| Compound | Theory | Energy difference ΔE with respect to the P6422 phase [meV atom⁻¹] |
|---|---|---|
| high quartz (silicon(IV) oxide) | LAK | 0.00 |